Calculated properties

Ga_Si-Ga_Si in alpha-quartz SiO2 (charge -1, spin 1/2, about C1 symmetry, nucleus: Si with 4 O at 1.59 to 1.62 Å, 3.4 Å from the atom with the most spin) was studied in DFT-HSE06 (remark: the isotropic part lacks core polarization), where its ²⁹Si isotropic hf coupling (A_xx + A_yy + A_zz)/3 equals 0.56 MHz and its anisotropic part b of the silicon-29 hyperfine interaction (where A∥ = a + 2b) equals -0.36 MHz.
B_Si-Si_N in β-Si3N4 (charge +1, spin 1/2, on the N site with 3 Si at a mean 1.73 Å, about C1 symmetry, nucleus: Si with 1 N at 1.94 Å, 1 B at 2.17 Å and 2 Si at 2.21 Å, part of the defect and with the most spin) was studied in PBEsol on HSE06 geometries (remark: the isotropic part lacks core polarization), where its ²⁹Si isotropic hf coupling (A_xx + A_yy + A_zz)/3 equals -240 MHz and its anisotropic part b of the silicon-29 hyperfine interaction (where A∥ = a + 2b) equals -55.0 MHz.
Pt on Si's site next to Te on Si's site in diamond cubic Si (Fd-3m) (charge +1, spin 1/2, about Cs symmetry, nucleus: Si with 4 Si at 2.35 to 2.37 Å, 3.88 Å from the atom with the most spin, mean of 2 alike) was studied in DFT-HSE06 (remark: the isotropic part lacks core polarization), where its ²⁹Si isotropic hf coupling (A_xx + A_yy + A_zz)/3 equals -33.9 MHz and its anisotropic part b of the silicon-29 hyperfine interaction (where A∥ = a + 2b) equals -5.03 MHz.
Within PBEsol on HSE06 geometries, the Co_Si defect in 3C-SiC (F-43m) (3C polytype, charge 0, spin 1/2, about Cs symmetry, nucleus: Si with 4 C at 1.88 to 1.90 Å, 3.08 Å from the atom with the most spin, mean of 2 alike, the lower in isotropic coupling's size of 2 such) (remark: another electronic state than HSE06's; the isotropic part lacks core polarization) is found to have a ²⁹Si isotropic hf coupling (A_xx + A_yy + A_zz)/3 of -1.52 MHz and an anisotropic part b of the silicon-29 hyperfine interaction (where A∥ = a + 2b) of 0.02 MHz.
Within DFT-HSE06, vanadium on the Si site in sinoite (Si2N2O) (charge -2, spin 3/2, about C1 symmetry, nucleus: Si with 1 O at 1.63 Å and 3 N at 1.63 to 1.75 Å, 3.06 Å from the atom with the most spin) (remark: the isotropic part lacks core polarization) is found to have a ²⁹Si isotropic hf coupling (A_xx + A_yy + A_zz)/3 of -8.89 MHz and an anisotropic part b of the silicon-29 hyperfine interaction (where A∥ = a + 2b) of 0.48 MHz.
Within PBEsol on HSE06 geometries, the Fe_Si defect in zinc-blende Si0.5Ge0.5 (F-43m) (an ordered alloy, charge -2, spin 2, about Td symmetry, nucleus: Si with 4 Ge at 2.38 to 2.40 Å, 3.94 Å from the atom with the most spin, mean of 12 alike) (remark: a mean over unlike nuclei or directions; rough, as it's sensitive to the k-mesh; the isotropic part lacks core polarization) is found to have a ²⁹Si isotropic hf coupling (A_xx + A_yy + A_zz)/3 of -2.51 MHz and an anisotropic part b of the silicon-29 hyperfine interaction (where A∥ = a + 2b) of -0.69 MHz.
Within r2SCAN on HSE06 geometries, the Sb_Hf defect in zircon-type HfSiO4 (charge -2, spin 1/2, about D2d symmetry, nucleus: Si with 4 O at 1.61 to 1.63 Å, 3.66 Å from the atom with the most spin, mean of 4 alike) (remark: this charge is never the stable one; the isotropic part lacks core polarization) is found to have a ²⁹Si isotropic hf coupling (A_xx + A_yy + A_zz)/3 of 1.65 MHz and an anisotropic part b of the silicon-29 hyperfine interaction (where A∥ = a + 2b) of -0.21 MHz.